Compound	System	Functional	Remark	Result
3-atom Sn nanocluster on the (0001) face of 4H-SiC, with one hydrogen atom bound to each outermost silicon atom	lowest-energy structure found, unreacted with the surface	DFT-PBEsol	the same calculation in r2SCAN+rVV10 missed its lab check	Eb = [n E_adatom/slab − E_cluster/slab − (n − 1) E_slab]/n 1.60 eV; binding energy of one atom to the rest of the adsorbed cluster, relative to an isolated adatom (positive if bound) 2.74 eV
supported Ni_4 cluster on a single layer of MoTe2	lowest-energy structure found, unreacted with the surface	rev-vdW-DF2	the same calculation in r2SCAN+rVV10 missed its lab check; an atom lies within the surface; includes the cost of raising sunken adatoms to the surface; rests on an intact structure that is metastable against reacting with the surface; the flat form isn't level	Eb = [n E_adatom/slab − E_cluster/slab − (n − 1) E_slab]/n -0.17 eV
supported Al3 cluster on low-cristobalite SiO2(101) covered with OSiMe3 at 2.4 groups/nm² and OH at 2.4 groups/nm²	lowest-energy structure found, unreacted with the surface	DFT-PBEsol	the same calculation in r2SCAN+rVV10 missed its lab check; may include a change of the surface itself; an atom lies within the surface; includes the cost of raising sunken adatoms to the surface; rests on an intact structure that is metastable against reacting with the surface	Eb = [n E_adatom/slab − E_cluster/slab − (n − 1) E_slab]/n 0.85 eV; binding energy of one atom to the rest of the adsorbed cluster, relative to an isolated adatom (positive if bound) 1.77 eV
Mg_4 on fully CH3-terminated Si(111) (one CH3 on each top Si atom)	lowest-energy structure found, unreacted with the surface	r2SCAN+rVV10	this method missed its lab check	Eb = [n E_adatom/slab − E_cluster/slab − (n − 1) E_slab]/n 0.41 eV; binding energy of one atom to the rest of the adsorbed cluster, relative to an isolated adatom (positive if bound) 0.96 eV; energy per atom relative to the bulk metal 1.30 eV; cohesive energy per atom of the adsorbed cluster, including its bonding to the surface, vs. free atoms (positive = bound) 0.52 eV; fragmentation energy into adsorbed clusters of 2 and 2 atoms 1.33 eV
supported Au_6 cluster on bare InP(110)	lowest-energy structure found, unreacted with the surface	HSE06+D3(BJ)//r2SCAN+rVV10	the same calculation in r2SCAN+rVV10 missed its lab check; rests on an intact structure that is metastable against reacting with the surface; the flat form isn't level	Eb = [n E_adatom/slab − E_cluster/slab − (n − 1) E_slab]/n 0.65 eV; cohesive energy per atom of the adsorbed cluster, including its bonding to the surface, vs. free atoms (positive = bound) 3.01 eV; fragmentation energy into adsorbed clusters of 4 and 2 atoms 0.25 eV
supported Nb_4 cluster on bare MgO(100)	lowest-energy structure found, unreacted with the surface	DFT-PBEsol	the same calculation in r2SCAN+rVV10 missed its lab check	Eb = [n E_adatom/slab − E_cluster/slab − (n − 1) E_slab]/n 3.27 eV; binding energy of one atom to the rest of the adsorbed cluster, relative to an isolated adatom (positive if bound) 5.25 eV; energy per atom relative to the bulk metal 2.70 eV; fragmentation energy into adsorbed clusters of 2 and 2 atoms 3.92 eV
a 3-atom Sb cluster on bare Ge(100), with buckled dimers (p(2×2))	lowest form found, unreacted with the surface	rev-vdW-DF2	the same calculation in r2SCAN+rVV10 missed its lab check; may include a change of the surface itself; the intact adatom is only metastable	Eb = [n E_adatom/slab − E_cluster/slab − (n − 1) E_slab]/n 0.23 eV; binding energy of one atom to the rest of the adsorbed cluster, relative to an isolated adatom (positive if bound) -0.05 eV
Cu4 cluster adsorbed on the clean (001) surface of monoclinic WO3	lowest-energy structure found, unreacted with the surface	DFT-PBEsol	the same calculation in r2SCAN+rVV10 missed its lab check; the flat form isn't level	Eb = [n E_adatom/slab − E_cluster/slab − (n − 1) E_slab]/n -0.41 eV; binding energy of one atom to the rest of the adsorbed cluster, relative to an isolated adatom (positive if bound) -0.31 eV; energy per atom relative to the bulk metal 0.95 eV; cohesive energy per atom of the adsorbed cluster, including its bonding to the surface, vs. free atoms (positive = bound) 3.13 eV; fragmentation energy into adsorbed clusters of 2 and 2 atoms 0.07 eV
Bi_6/CoSi2(111) (bare, Si-Co-Si-terminated)	lowest-energy structure found, unreacted with the surface	r2SCAN+rVV10	this method missed its lab check; a larger cell may hold a lower, longer shape	Eb = [n E_adatom/slab − E_cluster/slab − (n − 1) E_slab]/n -0.31 eV; binding energy of one atom to the rest of the adsorbed cluster, relative to an isolated adatom (positive if bound) 0.39 eV; cohesive energy per atom of the adsorbed cluster, including its bonding to the surface, vs. free atoms (positive = bound) 3.49 eV; fragmentation energy into adsorbed clusters of 4 and 2 atoms 0.18 eV; fragmentation energy into adsorbed clusters of 3 and 3 atoms -0.40 eV
Pd_5/θ-TaN(0001):NH (1 ML, on the next N sites)	lowest-energy structure found, unreacted with the surface	RPBE	the same calculation in r2SCAN+rVV10 missed its lab check; a lower flat form between the capping groups may have been missed; a cluster changed between flat and heaped in this method; an idealized termination	Eb = [n E_adatom/slab − E_cluster/slab − (n − 1) E_slab]/n 1.21 eV; binding energy of one atom to the rest of the adsorbed cluster, relative to an isolated adatom (positive if bound) 1.27 eV; cohesive energy per atom of the adsorbed cluster, including its bonding to the surface, vs. free atoms (positive = bound) 1.55 eV
Mn ad-cluster of 5 atoms on Al(111)	lowest-energy structure found, unreacted with the surface	DFT-PBEsol	the same calculation in r2SCAN+rVV10 missed its lab check; rests on an intact structure that is metastable against reacting with the surface	Eb = [n E_adatom/slab − E_cluster/slab − (n − 1) E_slab]/n 0.78 eV; binding energy of one atom to the rest of the adsorbed cluster, relative to an isolated adatom (positive if bound) 1.18 eV; cohesive energy per atom of the adsorbed cluster, including its bonding to the surface, vs. free atoms (positive = bound) 3.29 eV; fragmentation energy into adsorbed clusters of 3 and 2 atoms 1.17 eV
supported Co_5 cluster on bare IrO2(110)	lowest-energy structure found, unreacted with the surface	RPBE	the same calculation in r2SCAN+rVV10 missed its lab check; may include a change of the surface itself; the thin slab distorts	Eb = [n E_adatom/slab − E_cluster/slab − (n − 1) E_slab]/n 0.54 eV; binding energy of one atom to the rest of the adsorbed cluster, relative to an isolated adatom (positive if bound) 0.62 eV
Pt_3/(2×1)-O/W(110) (θ_O = 0.5 ML, O at 3-fold hollow sites)	lowest-energy structure found, unreacted with the surface	r2SCAN+rVV10	this method missed its lab check; rests on an intact structure that is metastable against reacting with the surface	Eb = [n E_adatom/slab − E_cluster/slab − (n − 1) E_slab]/n 0.18 eV; binding energy of one atom to the rest of the adsorbed cluster, relative to an isolated adatom (positive if bound) 0.41 eV; energy per atom relative to the bulk metal 0.13 eV; cohesive energy per atom of the adsorbed cluster, including its bonding to the surface, vs. free atoms (positive = bound) 5.98 eV
Ru_2 on NH-terminated TiN(111), NH filling every site of the next N layer	lowest-energy structure found, unreacted with the surface	DFT-PBEsol	the same calculation in r2SCAN+rVV10 missed its lab check; the intact adatom is only metastable; rests on an intact structure that is metastable against reacting with the surface; an idealized termination	Eb = [n E_adatom/slab − E_cluster/slab − (n − 1) E_slab]/n -0.56 eV; binding energy of one atom to the rest of the adsorbed cluster, relative to an isolated adatom (positive if bound) -1.11 eV
4-atom Ni nanocluster on β-Si3N4(10-10) whose surface holds 4.5 NH2 and 4.5 NH per nm²	lowest-energy structure found, unreacted with the surface	HSE06+D3(BJ)//r2SCAN+rVV10	the same calculation in r2SCAN+rVV10 missed its lab check; may include a change of the surface itself; an atom lies within the surface	Eb = [n E_adatom/slab − E_cluster/slab − (n − 1) E_slab]/n 1.07 eV
supported Pd_3 cluster on bare TaC(100)	lowest-energy structure found, unreacted with the surface	r2SCAN+rVV10	this method missed its lab check	Eb = [n E_adatom/slab − E_cluster/slab − (n − 1) E_slab]/n 0.39 eV; binding energy of one atom to the rest of the adsorbed cluster, relative to an isolated adatom (positive if bound) 0.57 eV; cohesive energy per atom of the adsorbed cluster, including its bonding to the surface, vs. free atoms (positive = bound) 4.01 eV
adsorbed cobalt cluster of 2 atoms on clean α-MoO3(010)	lowest-energy structure found, unreacted with the surface	HSE06+D3(BJ)//r2SCAN+rVV10	the same calculation in r2SCAN+rVV10 missed its lab check; an atom lies within the surface; may include a change of the surface itself; includes the cost of raising sunken adatoms to the surface	Eb = [n E_adatom/slab − E_cluster/slab − (n − 1) E_slab]/n -0.41 eV; binding energy of one atom to the rest of the adsorbed cluster, relative to an isolated adatom (positive if bound) -0.81 eV
a 4-atom In cluster on bare C54-TiSi2(001)	lowest form found, unreacted with the surface	RPBE	the same calculation in r2SCAN+rVV10 missed its lab check; rests on an intact structure that is metastable against reacting with the surface; the thin slab distorts; the surface is metastable, as it has a lower form	Eb = [n E_adatom/slab − E_cluster/slab − (n − 1) E_slab]/n 0.16 eV; binding energy of one atom to the rest of the adsorbed cluster, relative to an isolated adatom (positive if bound) 0.30 eV; fragmentation energy into adsorbed clusters of 2 and 2 atoms -0.09 eV
cluster of 2 Re atoms on a single layer of 1T-PtSe2	lowest-energy structure found, unreacted with the surface	HSE06+D3(BJ)//r2SCAN+rVV10	the same calculation in r2SCAN+rVV10 missed its lab check; rests on an intact structure that is metastable against reacting with the surface	Eb = [n E_adatom/slab − E_cluster/slab − (n − 1) E_slab]/n 1.09 eV; binding energy of one atom to the rest of the adsorbed cluster, relative to an isolated adatom (positive if bound) 2.19 eV; cohesive energy per atom of the adsorbed cluster, including its bonding to the surface, vs. free atoms (positive = bound) 2.89 eV
supported Pd_3 cluster on bare RuAl(110)	lowest-energy structure found, unreacted with the surface	DFT-PBEsol	the same calculation in r2SCAN+rVV10 missed its lab check	Eb = [n E_adatom/slab − E_cluster/slab − (n − 1) E_slab]/n 0.12 eV; binding energy of one atom to the rest of the adsorbed cluster, relative to an isolated adatom (positive if bound) 0.29 eV; energy per atom relative to the bulk metal 0.03 eV; cohesive energy per atom of the adsorbed cluster, including its bonding to the surface, vs. free atoms (positive = bound) 4.42 eV
Fe ad-cluster of 2 atoms on Co(0001)	lowest-energy structure found, unreacted with the surface	r2SCAN+rVV10	this method missed its lab check	Eb = [n E_adatom/slab − E_cluster/slab − (n − 1) E_slab]/n 0.07 eV; binding energy of one atom to the rest of the adsorbed cluster, relative to an isolated adatom (positive if bound) 0.14 eV; energy per atom relative to the bulk metal 0.73 eV; cohesive energy per atom of the adsorbed cluster, including its bonding to the surface, vs. free atoms (positive = bound) 4.16 eV
supported Mg_4 cluster on bare TiC(100)	lowest-energy structure found, unreacted with the surface	r2SCAN+rVV10	this method missed its lab check; a much lower form may have been missed	Eb = [n E_adatom/slab − E_cluster/slab − (n − 1) E_slab]/n 0.48 eV; binding energy of one atom to the rest of the adsorbed cluster, relative to an isolated adatom (positive if bound) 0.74 eV; energy per atom relative to the bulk metal 0.17 eV; cohesive energy per atom of the adsorbed cluster, including its bonding to the surface, vs. free atoms (positive = bound) 1.64 eV; fragmentation energy into adsorbed clusters of 2 and 2 atoms 0.86 eV
cluster of 6 Ag atoms on a single layer of 1T-SnS2	lowest-energy structure found, unreacted with the surface	rev-vdW-DF2	the same calculation in r2SCAN+rVV10 missed its lab check	Eb = [n E_adatom/slab − E_cluster/slab − (n − 1) E_slab]/n 0.22 eV; binding energy of one atom to the rest of the adsorbed cluster, relative to an isolated adatom (positive if bound) 0.38 eV; energy per atom relative to the bulk metal 0.84 eV; cohesive energy per atom of the adsorbed cluster, including its bonding to the surface, vs. free atoms (positive = bound) 1.93 eV; fragmentation energy into adsorbed clusters of 4 and 2 atoms 0.95 eV; fragmentation energy into adsorbed clusters of 3 and 3 atoms 0.64 eV